DFT results

[r2SCAN on HSE06 geometries] rutile GeO2 (P42/mnm), As on Ge's site, charge 0, spin 1/2, about D2h symmetry, nucleus: O with 2 Ge at 1.87 Å and 1 As at 1.95 Å, 1.95 Å from the atom with the most spin, mean of 2 alike (remark: this charge is never the stable one; in a test radical the isotropic part was over 25% off the all-electron value): isotropic ¹⁷O hyperfine constant A_iso = -112 MHz, anisotropic part b of the ¹⁷O hyperfine interaction (A∥ = a_iso + 2b) = -10.1 MHz
[r2SCAN on HSE06 geometries] magnesium oxide (Fm-3m, cubic), titanium–gallium complex (Ti(Mg)–Ga(Mg)), charge -1, spin 1, about C2v symmetry, nucleus: O with 4 Mg at 1.90 to 2.11 Å and 1 Ti at 2.16 Å, 2.16 Å from the atom with the most spin, mean of 2 alike (remark: in a test radical the isotropic part was over 25% off the all-electron value): isotropic ¹⁷O hyperfine constant A_iso = -0.45 MHz, anisotropic part b of the ¹⁷O hyperfine interaction (A∥ = a_iso + 2b) = -2.44 MHz
[DD-PBE0 on HSE06 geometries] hafnia (Pca2_1, orthorhombic), fluorine–aluminum complex (F(O)–Al(Hf)), charge +1, spin 1/2, on the O site with 3 Hf at a mean 2.10 Å, about C1 symmetry, nucleus: O with 3 Hf at 2.01 to 2.21 Å, 2.78 Å from the atom with the most spin (remark: a lower, rearranged state exists; the electron may be partly the host's own): isotropic ¹⁷O hyperfine constant A_iso = -6.13 MHz, anisotropic part b of the ¹⁷O hyperfine interaction (A∥ = a_iso + 2b) = -5.66 MHz, ¹⁷O nuclear quadrupole coupling e²Qq/h = 1.72 MHz, net spin within the atom's Voronoi cell = 0.032 electrons
[PBEsol on HSE06 geometries] low quartz (silica), germanium–gallium complex (Ge(Si)–Ga(Si)), charge 0, spin 1/2, about C1 symmetry, nucleus: O with 1 Ge at 1.81 Å and 1 Ga at 2.01 Å, with the most spin (remark: HSE06, which gave the structure, may spread the hole too far): isotropic ¹⁷O hyperfine constant A_iso = -18.1 MHz, anisotropic part b of the ¹⁷O hyperfine interaction (A∥ = a_iso + 2b) = -85.4 MHz, ¹⁷O nuclear quadrupole coupling e²Qq/h = -6.45 MHz, net spin within the atom's Voronoi cell = 0.587 electrons
[DD-PBE0 on HSE06 geometries] monoclinic zirconium dioxide (P2_1/c, monoclinic), germanium–germanium complex (Ge(Zr)–Ge(Zr)), charge -1, spin 1/2, about C1 symmetry, nucleus: O with 1 Ge at 1.83 Å and 2 Zr at 2.11 to 2.18 Å, 1.83 Å from the atom with the most spin (remark: this charge is never the stable one): isotropic ¹⁷O hyperfine constant A_iso = -50.9 MHz, anisotropic part b of the ¹⁷O hyperfine interaction (A∥ = a_iso + 2b) = -11.4 MHz, ¹⁷O nuclear quadrupole coupling e²Qq/h = -4.79 MHz, net spin within the atom's Voronoi cell = 0.068 electrons
[hybrid DFT (HSE06)] corundum (aluminum oxide), silver-for-aluminum substitution, charge +1, spin 1/2, about C1 symmetry, nucleus: O with 3 Al at 1.86 to 1.99 Å and 1 Ag at 1.96 Å, 1.96 Å from the atom with the most spin: isotropic ¹⁷O hyperfine constant A_iso = -9.80 MHz, anisotropic part b of the ¹⁷O hyperfine interaction (A∥ = a_iso + 2b) = -4.81 MHz, ¹⁷O nuclear quadrupole coupling e²Qq/h = -7.76 MHz, nuclear quadrupole coupling asymmetry η = 0.41, net spin within the atom's Voronoi cell = 0.022 electrons, PAW-sphere s spin population of the atom = 0.001 electrons
[PBEsol on HSE06 geometries] ordered Hf0.5Zr0.5O2 (Pc, monoclinic), nitrogen–aluminum complex (N(O)–Al(Hf)), polar orthorhombic phase, Hf and Zr in alternate (001) planes, charge -1, spin 1/2, on the O site with 2 Hf and 1 Zr at a mean 2.11 Å, about C1 symmetry, nucleus: O with 1 Hf at 2.02 Å and 2 Zr at 2.02 to 2.12 Å, 2.9 Å from the atom with the most spin (remark: this charge is never the stable one): isotropic ¹⁷O hyperfine constant A_iso = -5.72 MHz, anisotropic part b of the ¹⁷O hyperfine interaction (A∥ = a_iso + 2b) = -3.15 MHz, ¹⁷O nuclear quadrupole coupling e²Qq/h = -1.03 MHz, net spin within the atom's Voronoi cell = 0.020 electrons
[DD-PBE0 on HSE06 geometries] β-gallium(III) oxide (C2/m, monoclinic), lithium–calcium complex (Li(Ga)–Ca(Ga)), charge 0, spin 1/2, on the Ga site with 4 O at a mean 1.84 Å and the Ga site with 6 O at a mean 2.00 Å, about C1 symmetry, nucleus: O with 3 Ga at 1.84 to 1.94 Å, 2.57 Å from the atom with the most spin: isotropic ¹⁷O hyperfine constant A_iso = -3.44 MHz, anisotropic part b of the ¹⁷O hyperfine interaction (A∥ = a_iso + 2b) = -2.36 MHz, ¹⁷O nuclear quadrupole coupling e²Qq/h = 7.03 MHz, net spin within the atom's Voronoi cell = 0.011 electrons
[DD-PBE0 on HSE06 geometries] rutile titanium dioxide, technetium-for-titanium substitution, charge +2, spin 1/2, about C2 symmetry, nucleus: O with 3 Ti at 1.90 to 2.04 Å, 3.57 Å from the atom with the most spin, mean of 2 alike: isotropic ¹⁷O hyperfine constant A_iso = -0.03 MHz, anisotropic part b of the ¹⁷O hyperfine interaction (A∥ = a_iso + 2b) = -0.66 MHz, net spin within the atom's Voronoi cell = 0.002 electrons
[r2SCAN on HSE06 geometries] hafnon (hafnium silicate), copper-for-hafnium substitution, charge +1, spin 2, about C1 symmetry, nucleus: O with 1 Si at 1.71 Å and 1 Hf at 2.39 Å, 2.45 Å from the atom with the most spin (remark: a lower, rearranged state exists; in a test radical the isotropic part was over 25% off the all-electron value): isotropic ¹⁷O hyperfine constant A_iso = -24.4 MHz, anisotropic part b of the ¹⁷O hyperfine interaction (A∥ = a_iso + 2b) = -27.7 MHz
[PBEsol on HSE06 geometries] hexagonal lanthana (P-3m1, trigonal), zinc-for-lanthanum substitution, charge 0, spin 1/2, about Cs symmetry, nucleus: O with 5 La at 2.70 to 2.80 Å and 3 O at 2.97 to 3.11 Å, with the most spin (remark: a lower, rearranged state exists): isotropic ¹⁷O hyperfine constant A_iso = -19.4 MHz, anisotropic part b of the ¹⁷O hyperfine interaction (A∥ = a_iso + 2b) = -79.3 MHz, ¹⁷O nuclear quadrupole coupling e²Qq/h = -9.37 MHz, net spin within the atom's Voronoi cell = 0.570 electrons
[DD-PBE0 on HSE06 geometries] cubic Y2O3 (Ia-3), interstitial H next to interstitial O, charge 0, spin 1/2, about C1 symmetry, nucleus: O with 4 Y at 2.25 to 2.30 Å, 2.77 Å from the atom with the most spin (remark: this charge is never the stable one): isotropic ¹⁷O hyperfine constant A_iso = -6.94 MHz, anisotropic part b of the ¹⁷O hyperfine interaction (A∥ = a_iso + 2b) = -5.46 MHz, ¹⁷O nuclear quadrupole coupling e²Qq/h = -0.82 MHz, net spin within the atom's Voronoi cell = 0.030 electrons
[DD-PBE0 on HSE06 geometries] wurtzite zinc oxide (P6_3mc, hexagonal), lead-for-zinc substitution, charge +1, spin 1/2, about C3v symmetry, nucleus: O with 3 Zn at 2.00 to 2.01 Å and 1 Pb at 2.19 Å, 2.19 Å from the atom with the most spin, mean of 4 alike: isotropic ¹⁷O hyperfine constant A_iso = -85.5 MHz, anisotropic part b of the ¹⁷O hyperfine interaction (A∥ = a_iso + 2b) = -27.5 MHz, ¹⁷O nuclear quadrupole coupling e²Qq/h = -2.03 MHz, net spin within the atom's Voronoi cell = 0.163 electrons
[PBEsol on HSE06 geometries] tetragonal STO (I4/mcm, tetragonal), zinc-for-titanium substitution, charge -1, spin 1/2, about C1 symmetry, nucleus: O with 1 Ti at 1.96 Å, 1 Zn at 2.15 Å and 3 Sr at 2.51 to 3.01 Å, with the most spin (remark: this charge is never the stable one; some of the distortion may be the host's own): isotropic ¹⁷O hyperfine constant A_iso = -18.5 MHz, anisotropic part b of the ¹⁷O hyperfine interaction (A∥ = a_iso + 2b) = -59.9 MHz, ¹⁷O nuclear quadrupole coupling e²Qq/h = -7.35 MHz, net spin within the atom's Voronoi cell = 0.394 electrons
[hybrid DFT (HSE06)] zinc-blende boron nitride, silicon–oxygen complex (Si(B)–O(N)), charge +1, spin 1/2, about Cs symmetry, nucleus: O with 2 B at 1.51 Å and 1 Si at 1.66 Å, part of the defect, 2.09 Å from the atom with the most spin (remark: this charge is never the stable one): isotropic ¹⁷O hyperfine constant A_iso = -262 MHz, anisotropic part b of the ¹⁷O hyperfine interaction (A∥ = a_iso + 2b) = -17.0 MHz, ¹⁷O nuclear quadrupole coupling e²Qq/h = 6.11 MHz, nuclear quadrupole coupling asymmetry η = 0.49, net spin within the atom's Voronoi cell = 0.122 electrons, PAW-sphere s spin population of the atom = 0.026 electrons